Simulation summary

DFT-r2SCAN predicts that RbLiGeF6 [P312] has a volume of 15.4 Å³/atom.
mBEEF predicts that rhombohedral Hg4BeS4Se [R3m] has an electron effective mass of 0.05 m_e.
SevenNet-0 (machine-learned potential) predicts that monoclinic BaLaBS4 [C2/m] has a bulk modulus of 38 GPa.
DFT (LDA) predicts that ScSnIO6 [P312] (remark: doubtful: it includes the strain energy of another functional's geometry) has a formation energy of -1.66 eV/atom.